DFT results

Within HSE06 on r²SCAN geometries, a Zn atom (bonded to 6 O; 3.92 Å from the defect) at an O vacancy with one H 2.5 Å away (charge -1; as H on metal; the missing O was bonded to 2 Ga and 2 Zn; the metals nearest to the vacant site are Zn at 1.6 Å, Ga at 2.1 Å, Ga at 2.2 Å, Zn at 2.4 Å and Ga at 3.6 Å) in Ga-Zn-O in the amorphous phase (Ga:Zn at. ratio 2:1) (remark: such values missed their lab check; a learned potential made the glass; metals trap two of the electrons) is found to have a ⁶⁷Zn quadrupolar coupling constant C_Q of 6.3 MHz. Within r²SCAN with semicore states, a Zn atom (bonded to 4 O at 1.91 to 2.06 Å) (the lower in coupling of 2 such) in amorphous In-Ga-Zn oxide (In:Ga:Zn = 1:1:2) (defect-free, quenched sample 7) (remark: such values missed their lab check; a learned potential made the glass; the sign means little, as η is near 1) is found to have a ⁶⁷Zn quadrupolar coupling constant C_Q of 21.0 MHz. Within DFT-r2SCAN, a Zn atom (neighbours O at 1.85, 1.86 and 1.92 Å; nearest metal Ga at 3.00 Å; 3.15 Å from the defect) at interstitial H (charge +1; as a hydroxyl; nearest metals Ga at 2.5 Å, In at 2.7 Å, In at 3.0 Å, Zn at 3.0 Å and Ga at 3.1 Å) in amorphous indium gallium zinc oxide with an atomic ratio of In:Ga:Zn = 1:2:1 (remark: such values missed their lab check; a learned potential made the glass) is found to have a ⁶⁷Zn quadrupolar coupling constant C_Q of 54.0 MHz and an EFG tensor asymmetry of 0.37. A Zn atom (bonded to 4 O at 1.92 to 2.16 Å) in amorphous In-Zn oxide (In:Zn = 2:1) (defect-free, quenched sample 3) was studied in LAK on r²SCAN geometries (remark: such values missed their lab check; a learned potential made the glass), where its ⁶⁷Zn quadrupolar coupling constant C_Q equals 30.6 MHz. Within r²SCAN with semicore states, a Zn atom (bonded to 4 O at 1.91 to 1.97 Å) in amorphous indium gallium zinc oxide with an atomic ratio of In:Ga:Zn = 2:1:3 (quenched sample no. 4, free of defects) (remark: such values missed their lab check; a learned potential made the glass) is found to have a ⁶⁷Zn quadrupolar coupling constant C_Q of -20.4 MHz. A Zn atom (bonded to 4 O; 2.75 Å from the defect) at an O vacancy (charge +2; the missing O was bonded to 1 In and 3 Zn; nearest metals Zn at 2.4 Å, Zn at 2.5 Å, Zn at 2.7 Å, Zn at 3.1 Å and In at 3.1 Å) in amorphous In-Zn oxide (In:Zn = 1:5) was studied in LAK on r²SCAN geometries (remark: such values missed their lab check; a learned potential made the glass; includes a lasting rearrangement of the glass; the sign means little, as η is near 1), where its ⁶⁷Zn quadrupolar coupling constant C_Q equals -31.9 MHz. Within DFT-r2SCAN, a Zn atom (bonded to 4 O; 2.35 Å from the defect) at interstitial H (charge -1; as H on metal; nearest metals Zn at 1.7 Å, Zn at 1.8 Å, Zn at 2.3 Å, Zn at 2.4 Å and Zn at 2.7 Å) in Ga-Zn-O in the amorphous phase (Ga:Zn at. ratio 1:1) (remark: such values missed their lab check; a learned potential made the glass; usually not the lowest form at this charge; includes a lasting rearrangement of the glass) is found to have a ⁶⁷Zn quadrupolar coupling constant C_Q of 25.5 MHz and an EFG tensor asymmetry of 0.26. Within LAK on r²SCAN geometries, a Zn atom (bonded to 3 O and 1 H; to 4 O without the defect; 1.64 Å from the defect) at an O vacancy holding one H (charge -1; as H on metal; the missing O was bonded to 1 Ga and 2 Zn; nearest metals Zn at 1.6 Å, Ga at 1.6 Å, Zn at 2.6 Å, Zn at 2.7 Å and Zn at 3.4 Å) in amorphous indium gallium zinc oxide with an atomic ratio of In:Ga:Zn = 2:1:1 (remark: such values missed their lab check; a learned potential made the glass; it may ionize in a larger cell; metals trap two of the electrons, and in HSE06 such forms are almost never as stable as charge +1) is found to have a ⁶⁷Zn quadrupolar coupling constant C_Q of 15.0 MHz. Within HSE06 on r²SCAN geometries, a Zn atom (neighbours O at 1.94, 1.98 and 2.03 Å; H at 1.68 Å; nearest metal Zn at 2.90 Å; 1.68 Å from the defect) at an O vacancy holding two H (charge 0; as two H on metals; the missing O was bonded to 4 Zn; nearest metals Zn at 2.0 Å, Zn at 2.1 Å, Zn at 2.4 Å, Zn at 2.8 Å and Zn at 2.9 Å) in Ga-Zn-O in the amorphous phase (Ga:Zn at. ratio 1:5) (remark: such values missed their lab check; a learned potential made the glass; includes a lasting rearrangement of the glass) is found to have a ⁶⁷Zn quadrupolar coupling constant C_Q of -17.0 MHz and an EFG tensor asymmetry of 0.34. Within HSE06 on r²SCAN geometries, a Zn atom (neighbours O at 1.90, 1.91 and 1.93 Å; nearest metal Zn at 2.97 Å; 2.21 Å from the defect) at an O vacancy (charge +2; the missing O was bonded to 3 In and 1 Zn; nearest metals In at 2.2 Å, Zn at 2.2 Å, In at 2.5 Å, In at 2.5 Å and Zn at 3.2 Å) in In-Zn-O in the amorphous phase (In:Zn at. ratio 1:2) (remark: such values missed their lab check; a learned potential made the glass; includes a lasting rearrangement of the glass) is found to have a ⁶⁷Zn quadrupolar coupling constant C_Q of 49.1 MHz and an EFG tensor asymmetry of 0.25. A Zn atom (bonded to 4 O; 2.74 Å from the defect) at interstitial H (charge +1; as a hydroxyl; nearest metals In at 2.4 Å, Zn at 2.4 Å, In at 2.7 Å, Zn at 2.7 Å and In at 2.7 Å) in In-Zn-O in the amorphous phase (In:Zn at. ratio 1:1) was studied in HSE06 on r²SCAN geometries (remark: such values missed their lab check; a learned potential made the glass), where its ⁶⁷Zn quadrupolar coupling constant C_Q equals -20.2 MHz. A Zn atom (bonded to 4 O at 1.93 to 2.04 Å) in Ga-Zn-O in the amorphous phase (Ga:Zn at. ratio 1:2) (quenched sample no. 5, free of defects) was studied in LAK on r²SCAN geometries (remark: such values missed their lab check; a learned potential made the glass; the sign means little, as η is near 1), where its ⁶⁷Zn quadrupolar coupling constant C_Q equals 14.5 MHz. A Zn atom (bonded to 4 O; 3.22 Å from the defect) at an O vacancy (charge +2; the missing O was bonded to 2 In and 2 Zn; nearest metals Zn at 2.1 Å, Zn at 2.5 Å, In at 2.5 Å, Zn at 2.9 Å and In at 2.9 Å) in In-Zn-O in the amorphous phase (In:Zn at. ratio 1:3) was studied in LAK on r²SCAN geometries (remark: such values missed their lab check; a learned potential made the glass; includes a lasting rearrangement of the glass), where its ⁶⁷Zn quadrupolar coupling constant C_Q equals -15.9 MHz. A Zn atom (bonded to 4 O at 1.93 to 2.04 Å) in amorphous In-Ga-Zn oxide (In:Ga:Zn = 5:1:3) (defect-free, quenched sample 6) was studied in LAK on r²SCAN geometries (remark: such values missed their lab check; a learned potential made the glass), where its ⁶⁷Zn quadrupolar coupling constant C_Q equals 20.6 MHz. A Zn atom (bonded to 4 O; 3.70 Å from the defect) at an O vacancy with one H 3.6 Å away (charge -1; as H on metal; the missing O was bonded to 4 Zn; the metals nearest to the vacant site are Zn at 1.6 Å, In at 1.6 Å, Zn at 1.9 Å, Zn at 3.3 Å and Zn at 3.5 Å) in amorphous In-Ga-Zn oxide (In:Ga:Zn = 1:3:6) was studied in DFT-r2SCAN (remark: such values missed their lab check; a learned potential made the glass; metals trap two of the electrons, and in HSE06 such forms are almost never as stable as charge +1), where its ⁶⁷Zn quadrupolar coupling constant C_Q equals 18.0 MHz and its EFG tensor asymmetry equals 0.62. A Zn atom (bonded to 5 O; to 4 O without the defect; 3.84 Å from the defect) at interstitial H (charge -1; as a hydroxyl; nearest metals In at 2.5 Å, In at 2.6 Å, In at 2.7 Å, In at 2.7 Å and In at 3.0 Å) in amorphous In-Ga-Zn oxide (In:Ga:Zn = 10:1:1) was studied in LAK on r²SCAN geometries (remark: such values missed their lab check; a learned potential made the glass; it may ionize in a larger cell; metals trap two of the electrons, and in HSE06 such forms are almost never as stable as charge +1; includes a lasting rearrangement of the glass), where its ⁶⁷Zn quadrupolar coupling constant C_Q equals -9.6 MHz. A Zn atom (with a share of the trapped electrons; neighbours O at 1.97, 1.98 and 2.06 Å; nearest metal In at 2.60 Å; 1.74 Å from the defect) at an O vacancy (charge 0; the missing O was bonded to 1 In and 2 Zn; nearest metals In at 1.3 Å, Zn at 1.7 Å, Zn at 2.7 Å, Zn at 2.8 Å and Zn at 3.2 Å) in amorphous indium gallium zinc oxide with an atomic ratio of In:Ga:Zn = 5:1:6 was studied in LAK on r²SCAN geometries (remark: such values missed their lab check; a learned potential made the glass; includes a lasting rearrangement of the glass), where its ⁶⁷Zn quadrupolar coupling constant C_Q equals 6.6 MHz and its EFG tensor asymmetry equals 0.59. A Zn atom (bonded to 4 O; 3.95 Å from the defect) at an O vacancy (charge 0; the missing O was bonded to 1 In, 2 Ga and 1 Zn; nearest metals In at 1.6 Å, Ga at 2.0 Å, Zn at 2.1 Å, Ga at 2.2 Å and Zn at 3.6 Å) in amorphous indium gallium zinc oxide with an atomic ratio of In:Ga:Zn = 1:3:2 was studied in DFT-r2SCAN (remark: such values missed their lab check; a learned potential made the glass), where its ⁶⁷Zn quadrupolar coupling constant C_Q equals 40.6 MHz and its EFG tensor asymmetry equals 0.21. A Zn atom (bonded to 4 O at 1.91 to 2.11 Å) in Ga-Zn-O in the amorphous phase (Ga:Zn at. ratio 5:1) (quenched sample no. 7, free of defects) was studied in LAK on r²SCAN geometries (remark: such values missed their lab check; a learned potential made the glass), where its ⁶⁷Zn quadrupolar coupling constant C_Q equals -25.9 MHz. Within HSE06 on r²SCAN geometries, a Zn atom (bonded to 4 O; 3.25 Å from the defect) at interstitial H (charge -1; as a hydroxyl; nearest metals Ga at 2.1 Å, Ga at 2.3 Å, In at 2.4 Å, Zn at 2.7 Å and Zn at 3.2 Å) in amorphous indium gallium zinc oxide with an atomic ratio of In:Ga:Zn = 2:3:1 (remark: such values missed their lab check; a learned potential made the glass; the structure isn't a minimum in HSE06; metals trap two of the electrons, and in HSE06 such forms are almost never as stable as charge +1) is found to have a ⁶⁷Zn quadrupolar coupling constant C_Q of 18.3 MHz. A Zn atom (bonded to 5 O; to 4 O without the defect; 3.88 Å from the defect) at an O vacancy (charge 0; the missing O was bonded to 1 In, 1 Ga and 1 Zn; nearest metals Zn at 1.5 Å, In at 1.6 Å, Ga at 2.6 Å, Ga at 3.3 Å and In at 3.7 Å) in amorphous InGaZnO4 (cooled at 3 K/ps) was studied in DFT-r2SCAN (remark: such values missed their lab check; a learned potential made the glass), where its ⁶⁷Zn quadrupolar coupling constant C_Q equals 9.5 MHz and its EFG tensor asymmetry equals 0.67. Within LAK on r²SCAN geometries, a Zn atom (bonded to 4 O; 2.44 Å from the defect) at interstitial H (charge +1; as a hydroxyl; nearest metals Ga at 2.4 Å, Zn at 2.4 Å, Ga at 2.9 Å, Zn at 3.0 Å and In at 3.3 Å) in amorphous indium gallium zinc oxide with an atomic ratio of In:Ga:Zn = 2:1:2 (remark: such values missed their lab check; a learned potential made the glass) is found to have a ⁶⁷Zn quadrupolar coupling constant C_Q of -18.3 MHz. A Zn atom (bonded to 4 O; 2.51 Å from the defect) at interstitial H (charge -1; as a hydroxyl; nearest metals Zn at 2.5 Å, Zn at 2.6 Å, In at 2.7 Å, In at 2.7 Å and In at 2.8 Å) in In-Zn-O in the amorphous phase (In:Zn at. ratio 5:1) was studied in DFT-r2SCAN (remark: such values missed their lab check; a learned potential made the glass; it may ionize in a larger cell; metals trap two of the electrons, and in HSE06 such forms are almost never as stable as charge +1), where its ⁶⁷Zn quadrupolar coupling constant C_Q equals -7.1 MHz and its EFG tensor asymmetry equals 0.84.